With PBEsol, we obtain for the (0001) surface of Pd3Se2 (R32) (5.2 Å film) a nearest-neighbor distance averaged over all atoms of 2.429 angstrom, a slab thickness d between the centres of the outermost atoms of 4.106 angstrom and a shortest interatomic distance of 2.411 angstrom.
With PBEsol, we obtain for a Co2Pd6Ni(1 0 0) slab (Fmmm) (t_film = 5.7 Å) a nearest-neighbor distance averaged over all atoms of 2.509 angstrom, a slab thickness d between the centres of the outermost atoms of 3.865 angstrom and a shortest interatomic distance of 2.474 angstrom.
Calculations on a V2Ti2O7(0 1 0) slab (P-1) (t_film = 15.0 Å) with HSE06 (remark: doubtful: the cell may not be fully relaxed) yield a nearest-neighbor distance averaged over all atoms of 1.836 angstrom and a shortest interatomic distance of 1.756 angstrom.
Calculations on the (10-10) surface of MnHfSb2 (P-3m1) (6.9 Å film) with PBEsol yield a nearest-neighbor distance averaged over all atoms of 2.723 angstrom, a slab thickness d between the centres of the outermost atoms of 5.972 angstrom and a shortest interatomic distance of 2.673 angstrom.
Calculations on a Hf5Ru6Sn(0 0 1) slab (Immm) (t_film = 6.8 Å) with r2SCAN yield a nearest-neighbor distance averaged over all atoms of 2.716 angstrom, a slab thickness d between the centres of the outermost atoms of 4.613 angstrom and a shortest interatomic distance of 2.674 angstrom.
Calculations on a Ta2C(10-10) slab (P-31m) (t_film = 12.4 Å) with r2SCAN yield a nearest-neighbor distance averaged over all atoms of 2.136 angstrom, a slab thickness d between the centres of the outermost atoms of 10.71 angstrom and a shortest interatomic distance of 2.066 angstrom.
With r2SCAN, we obtain for an Ag3Zn3Ga2(0 1 0) slab (C2/m) (t_film = 8.5 Å) a nearest-neighbor distance averaged over all atoms of 2.604 angstrom, a slab thickness d between the centres of the outermost atoms of 7.057 angstrom and a shortest interatomic distance of 2.521 angstrom.
Calculations on a ScVB4(11-20) slab (P6/mmm) (t_film = 6.0 Å) with r2SCAN yield a nearest-neighbor distance averaged over all atoms of 1.944 angstrom, a slab thickness d between the centres of the outermost atoms of 4.920 angstrom and a shortest interatomic distance of 1.700 angstrom.
Calculations on a Fe7Si(1 0 0) slab (I4/mmm) (t_film = 5.9 Å) with PBEsol yield a nearest-neighbor distance averaged over all atoms of 2.386 angstrom, a slab thickness d between the centres of the outermost atoms of 3.999 angstrom and a shortest interatomic distance of 2.364 angstrom.
Calculations on a Pt2Pd7(10-10) slab (P-62m) (t_film = 19.7 Å) with r2SCAN yield a nearest-neighbor distance averaged over all atoms of 2.662 angstrom, a slab thickness d between the centres of the outermost atoms of 17.80 angstrom and a shortest interatomic distance of 2.621 angstrom.
Calculations on a Ti3Mo2Co(1 0 1) slab (P4/mmm) (t_film = 11.6 Å) with r2SCAN yield a nearest-neighbor distance averaged over all atoms of 2.582 angstrom, a slab thickness d between the centres of the outermost atoms of 10.41 angstrom and a shortest interatomic distance of 2.521 angstrom.
Calculations on the (010) surface of Sr2LuNbO6 (P21/c) (5.8 Å film) with HSE06 yield a nearest-neighbor distance averaged over all atoms of 2.030 angstrom, a slab thickness d between the centres of the outermost atoms of 4.819 angstrom and a shortest interatomic distance of 1.842 angstrom.
Calculations on a Pd2Au3Sn2(0 0 1) slab (C2/m) (t_film = 7.7 Å) with PBEsol yield a nearest-neighbor distance averaged over all atoms of 2.691 angstrom, a slab thickness d between the centres of the outermost atoms of 5.899 angstrom and a shortest interatomic distance of 2.626 angstrom.
Calculations on a LaCuO3(1 1 0) slab (Pbcm) (t_film = 7.6 Å) with HSE06 yield a nearest-neighbor distance averaged over all atoms of 1.923 angstrom, a slab thickness d between the centres of the outermost atoms of 6.671 angstrom and a shortest interatomic distance of 1.774 angstrom.
With r2SCAN, we obtain for a HfTa3C2As2(11-20) slab (P3m1) (t_film = 5.0 Å) a nearest-neighbor distance averaged over all atoms of 2.263 angstrom, a slab thickness d between the centres of the outermost atoms of 4.095 angstrom and a shortest interatomic distance of 2.089 angstrom.
With r2SCAN, we obtain for a Ta3Pt4(1 1 0) slab (I4/mmm) (t_film = 7.1 Å) a nearest-neighbor distance averaged over all atoms of 2.651 angstrom, a slab thickness d between the centres of the outermost atoms of 4.785 angstrom and a shortest interatomic distance of 2.584 angstrom.
With PBEsol, we obtain for the (11-20) surface of CsNa5Bi2 (P3m1) (5.4 Å film) a nearest-neighbor distance averaged over all atoms of 3.190 angstrom, a slab thickness d between the centres of the outermost atoms of 3.834 angstrom and a shortest interatomic distance of 2.992 angstrom.
With r2SCAN, we obtain for a La5NS4(11-20) slab (R-3m) (t_film = 4.0 Å) a nearest-neighbor distance averaged over all atoms of 2.633 angstrom, a slab thickness d between the centres of the outermost atoms of 2.299 angstrom and a shortest interatomic distance of 2.247 angstrom.
With r2SCAN, we obtain for a Ru5Ni3(11-20) slab (P-6m2) (t_film = 5.3 Å) a nearest-neighbor distance averaged over all atoms of 2.441 angstrom, a slab thickness d between the centres of the outermost atoms of 3.839 angstrom and a shortest interatomic distance of 2.387 angstrom.
Calculations on a Sc2S(10-10) slab (P6_3/mmc) (t_film = 8.9 Å) with r2SCAN yield a nearest-neighbor distance averaged over all atoms of 2.560 angstrom, a slab thickness d between the centres of the outermost atoms of 7.429 angstrom and a shortest interatomic distance of 2.487 angstrom.
With HSE06, we obtain for a Cu2CdGeSeTe3(0 1 0) slab (Cm) (t_film = 8.5 Å) a nearest-neighbor distance averaged over all atoms of 2.486 angstrom, a slab thickness d between the centres of the outermost atoms of 8.716 angstrom and a shortest interatomic distance of 2.296 angstrom.
Calculations on an Au5Cu6Zn(0 0 1) slab (Immm) (t_film = 11.8 Å) with r2SCAN yield a nearest-neighbor distance averaged over all atoms of 2.624 angstrom, a slab thickness d between the centres of the outermost atoms of 9.954 angstrom and a shortest interatomic distance of 2.573 angstrom.
With r2SCAN, we obtain for a Lu2Au2Sn(1 0 1) slab (P4_2/mnm) (t_film = 10.5 Å) a nearest-neighbor distance averaged over all atoms of 2.852 angstrom, a slab thickness d between the centres of the outermost atoms of 9.189 angstrom and a shortest interatomic distance of 2.793 angstrom.
With r2SCAN, we obtain for the (10-10) surface of RhCo3Pt2 (P-3m1) (9.2 Å film) a nearest-neighbor distance averaged over all atoms of 2.517 angstrom, a slab thickness d between the centres of the outermost atoms of 8.400 angstrom and a shortest interatomic distance of 2.394 angstrom.